## As2 B3 In1 Sb2 (space group Amm2)
HSE results
E_form: 0.37 eV per atom

## Zr6Cr3NiIr2 (space group Cmmm)
GGA-PBEsol results
magnetization M: 0.19 μ_B/atom

## Hf1 K2 Se4 Sn1 (space group P2/m)
SOGGA results
remark: without LO-TO splitting
highest optical phonon frequency at Γ: 183 cm-1

## Pb3 Se1 Sn1 Te3 (space group R3m)
SevenNet-l3i5 (machine-learned potential) results
cell volume per atom: 33.4 Å^3/atom

## In3 Mg1 (space group Fmmm)
r²SCAN results
remark: doubtful: the k-mesh, or the interpolation on it, may be too coarse
lattice constant a: 6.369 Å
cell parameter along the b axis: 6.478 Å
mean distance to the closest neighbouring atom: 3.184 Å

## Sr3VAsO8 (space group R3m)
r²SCAN results
E_form: -2.83 eV per atom

## Al3 In2 N4 Sb1 (space group R3m)
SevenNet-l3i5 (machine-learned potential) results
remark: doubtful: it relaxed to a cell whose proportions differ from the given one's by over 8%
frequency of the lowest Γ-point optical mode (negative values denote imaginary frequencies): 41.52 cm-1

## Cu3AsS4 (space group Pmn21), -0.5% biaxial strain in the (100) plane
GGA-PBEsol results
frequency of the lowest Γ-point optical mode (negative values denote imaginary frequencies): 59.50 cm-1